Simulation summary

| Compound | Symmetry | System | Functional | Remark | Result | expt. |
|---|---|---|---|---|---|---|
| B2 RhAl | Pm-3m | -0.5% uniaxial strain along [111] | WC | - | density of states within about 0.2 eV of the Fermi level 0.268 states/eV per atom; mean Fermi velocity 5.172 10⁵ m/s; energy relative to the unstrained cell 0.284 meV/atom; uniaxial stress, positive in tension -1.528 GPa | - |
| TiSe2 (titanium(IV) selenide) | I4_1/amd | - | WC | doubtful | density of states within about 0.2 eV of the Fermi level 0.448 states/eV per atom | - |
| Hg1 Y1 | Pm-3m | same cell size and shape as YZn | LAK | - | density of states within about 0.2 eV of the Fermi level 0.704 states/eV per atom; mean Fermi velocity 5.147 10⁵ m/s | - |
| Ag (metallic silver) | - | - | DFT (PBEsol) | - | density of states within about 0.2 eV of the Fermi level 0.263 states/eV per atom; mean Fermi velocity 14.16 10⁵ m/s; Drude plasma energy (mean over directions) 9.197 eV; resistivity times mean free path, ρλ (mean over directions) 8.365 10⁻¹⁶ Ω m² | plasma energy = 9 eV |
| δ′-NbN | P63/mmc | +2.4% biaxial strain in the (0001) plane | DFT (r2SCAN) | - | density of states within about 0.2 eV of the Fermi level 0.198 states/eV per atom; mean Fermi velocity 4.759 10⁵ m/s; energy relative to the unstrained cell 27.53 meV/atom; mean in-plane stress, positive in tension 16.56 GPa | - |
| Ti1 Zn3 | Fm-3m | - | rev-vdW-DF2 | - | density of states within about 0.2 eV of the Fermi level 0.499 states/eV per atom; mean Fermi velocity 3.450 10⁵ m/s | - |
| HgS (mercury(II) sulfide) | P6_3/mmc | - | LAK | - | density of states within about 0.2 eV of the Fermi level 0.135 states/eV per atom | - |
| β-lithium aluminide | - | - | DFT (r2SCAN) | - | density of states within about 0.2 eV of the Fermi level 0.133 states/eV per atom | - |
| CsCl-type YZn | - | - | DFT (LDA) | - | density of states within about 0.2 eV of the Fermi level 1.179 states/eV per atom; mean Fermi velocity 2.745 10⁵ m/s | - |
| B2 MgAg | Pm-3m | +4.5% biaxial strain in the (001) plane | DFT (LDA) | - | density of states within about 0.2 eV of the Fermi level 0.281 states/eV per atom; mean Fermi velocity 12.68 10⁵ m/s; energy relative to the unstrained cell 20.71 meV/atom | - |
| rock-salt indium(II) telluride | - | - | DFT (PBEsol) | - | density of states within about 0.2 eV of the Fermi level 0.469 states/eV per atom; mean Fermi velocity 9.923 10⁵ m/s | - |
| ReSi | P213 | - | DFT (PBEsol) | - | density of states within about 0.2 eV of the Fermi level 0.647 states/eV per atom; shear modulus (Hill average) 105.5 GPa; Young's modulus (Hill average) 280.4 GPa; elastic constant C11 351.5 GPa; elastic constant C12 235.2 GPa; elastic constant C44 157.0 GPa | - |
| AlB2-type titanium diboride | - | - | RPBE | - | density of states within about 0.2 eV of the Fermi level 0.126 states/eV per atom | - |
| Ti (titanium) | Fm-3m | - | PW91 | - | density of states within about 0.2 eV of the Fermi level 1.657 states/eV per atom; mean Fermi velocity 3.554 10⁵ m/s | - |
| Cu1 Rh1 | P3m1 | - | DFT (r2SCAN) | - | density of states within about 0.2 eV of the Fermi level 1.022 states/eV per atom; mean Fermi velocity 3.521 10⁵ m/s; Drude plasma energy (mean over directions) 5.992 eV; Drude plasma energy (in the basal plane) 6.374 eV; Drude plasma energy (along c) 5.145 eV; resistivity times mean free path, ρλ (mean over directions) 7.349 10⁻¹⁶ Ω m² | - |
| Mo1 Ta1 | P4/nmm | - | DFT (r2SCAN) | - | density of states within about 0.2 eV of the Fermi level 0.592 states/eV per atom; mean Fermi velocity 7.175 10⁵ m/s; Drude plasma energy (mean over directions) 7.365 eV; Drude plasma energy (in the basal plane) 7.556 eV; Drude plasma energy (along c) 6.966 eV; resistivity times mean free path, ρλ (mean over directions) 7.396 10⁻¹⁶ Ω m² | - |